{"compound": "(101) surface of α-cristobalite SiO2 with a single-silanol density of 4.9 nm⁻²", "system": "C atom (bonded to 3 H and C; one of 4 alike) of intact adsorbed Zr(OEt)4, coverage 0.61 per nm²", "method": "r2SCAN+rVV10", "bond length C-H [Å]": 1.09, "bond length C-C [Å]": 1.52, "height above the adsorbate-free surface's top heavy atom [Å]": 3.1}
{"compound": "bare TiO2 anatase (101) surface", "system": "C atom (bonded to H and 3 F) of intact adsorbed CHF3, coverage 0.86 per nm²", "method": "r2SCAN+rVV10", "bond length C-H [Å]": 1.09, "shortest bond length C-F [Å]": 1.33, "longest bond length C-F [Å]": 1.39, "height above the adsorbate-free surface's top heavy atom [Å]": 2.0}
{"compound": "hydroxyl-terminated α-Al2O3(0001) at a bridging OH coverage of 15.3 nm⁻²", "system": "C atom (in a molecule with no bond to the surface; bonded to 2 H and 2 C; one of 2 alike) of intact adsorbed butanal, coverage 0.73 per nm²", "method": "r2SCAN+rVV10", "bond length C-H [Å]": 1.09, "bond length C-C [Å]": 1.52, "height above the adsorbate-free surface's top heavy atom [Å]": 3.2}
{"compound": "clean β-Si3N4(10-10) surface", "system": "C atom (bonded to 3 H and C) of intact adsorbed acetic acid, coverage 0.76 per nm²", "method": "r2SCAN+rVV10", "remark": "at best metastable, as a reacted form is lower; a bond of the surface opens", "bond length C-H [Å]": 1.09, "bond length C-C [Å]": 1.50, "height above the adsorbate-free surface's top heavy atom [Å]": 3.1}
{"compound": "Si(100)-(2×1):H with H–Si–Si–H dimers", "system": "C atom (in C5H5; bonded to H and 2 C, and to Si of the surface) of the adsorbed product of the step Si-H* + CoCp2 → Si-C5H5* + CoH(C5H5), coverage 0.85 per nm²", "method": "r2SCAN+rVV10", "remark": "the product may have lower forms", "bond length C-H [Å]": 1.09, "bond length C-C [Å]": 1.48, "bond length C-Si (to the surface) [Å]": 1.93, "height above the adsorbate-free surface's top heavy atom [Å]": 1.8}